Compound & System & Theory & Remark & Result \\
\hline
α-cristobalite SiO2(101) with 4.9 single silanols per nm² & etch step (*O)3SiF + HF(g) → (*O)2SiF2 + *OH (HF breaking the Si-O back bond; biaxially strained by +2%), 1.70 nm² cell & HSE06-D3(BJ)//r²SCAN+rVV10 & not checked against measurements & adsorption energy E_ads before reaction (negative = exothermic) -0.71 eV; energy of the product state with respect to the non-interacting reactants -0.03 eV; reaction energy from separated reactants to product at the most favorable site found -0.29 eV \\
Ge(110), with one H on each top Ge atom & etch step (*Ge)(*GeH)2Ge• + CCl4(g) → (*Ge)(*GeH)2GeCl + CCl3(g) (the dangling bond taking Cl from CCl4), 1.36 nm² cell & HSE06-D3(BJ)//r²SCAN+rVV10 & not checked against measurements & adsorption energy E_ads before reaction (negative = exothermic) -0.40 eV; reaction energy from separated reactants to separated products -1.00 eV; reaction energy before product desorption (relative to isolated reactants) -1.30 eV; E_des of the gaseous product 0.30 eV \\
Si(110) with a single hydrogen atom chemisorbed on each first-layer silicon atom & etch step (*Si)(*SiH)2Si(CH3) + HCl(g) → (*Si)(*SiH)SiCl(CH3) + *SiH2 (HCl breaking the Si-Si chain bond), 1.25 nm² cell & HSE06-D3(BJ)//r²SCAN+rVV10 & not checked against measurements & adsorption energy E_ads before reaction (negative = exothermic) -0.20 eV; energy of the product state with respect to the non-interacting reactants 1.32 eV; reaction energy from separated reactants to product at the most favorable site found 0.81 eV \\
adsorbate-free β-Si3N4(10-10) & etch step HBr(g) → Br (on 1 Si) + H (on 1 N) (HBr splitting its H-Br bond, starting over Si and N), 1.32 nm² cell & r²SCAN+rVV10 & not checked against measurements & adsorption energy E_ads before reaction (negative = exothermic) -0.71 eV; energy of the product state with respect to the non-interacting reactants -2.07 eV \\
2×1-reconstructed 3C-SiC(001) surface, otherwise fully H-terminated & reaction H2(g) + Cl* → H* + HCl(g) (exchange with a surface group; the two bonds swap partners) at a surface Si atom, a neighbouring Si bears H, 1.52 nm² cell & r²SCAN+rVV10 & not checked against measurements & E_ads before reaction (negative = bound) -0.03 eV; reaction energy from separated reactants to separated products 0.83 eV; energy of the adsorbed products relative to the separated reactants, before desorption 0.67 eV; desorption energy of the volatile product 0.16 eV \\